With r2SCAN+rVV10, we obtain for BaSrRh2Si2 in P4mm an interband ε2 (0.5 eV) of 28, an interband ε2 (0.75 eV) of 20, an interband ε2 (1 eV) of 24, an interband ε2 (1.25 eV) of 16, an interband ε2 (1.5 eV) of 20 and an interband ε2 (2 eV) of 10.
Calculations on HfBi in Cmcm with DFT (r2SCAN) yield an interband ε2 (3 eV) of 16 and an interband ε2 (5 eV) of 13.